Calculated properties

Formula	Case	Functional	Remark	Result
amorphous Ga-Zn oxide (Ga:Zn = 5:1)	Ga atom (bonded to 4 O at 1.80 to 1.92 Å), defect-free, quenched sample 1	LAK on r²SCAN geometries	such values missed their lab check; a learned potential made the glass	quadrupole coupling C_Q of ⁷¹Ga 17.0 MHz
gaseous In(allyl)2⁻	singlet, anion of: bis(allyl)indium	ωB97X-D3(BJ)	-	Hirshfeld charge on the In atom 0.01 e; Hirshfeld charge on each allyl ligand -0.51 e